First-principles data

Formula  Space group  System  Method  Remark  Result
AgCuSn  Cc, No. 9  -  DFT (LDA)  doubtful: it includes the strain energy of another functional's geometry  formation energy 0.10 eV per atom
V$_{3}$PdCu  Fmm2, No. 42  -  r2SCAN+SOC  -  calculated band gap 0.00 eV
Co$_{2}$C  Pnnm, No. 58  (001) biaxial strain, ε = -2.25%  WC  -  lowest optical phonon at the zone centre (negative if imaginary) 172.1 cm⁻¹
CaLa2SnC  P4/mmm  -  DFT-r2SCAN  -  density of states within about 0.4 eV of the Fermi level 0.274 states/eV per atom; highest zone-centre vibration of the computed cell 426.6 cm⁻¹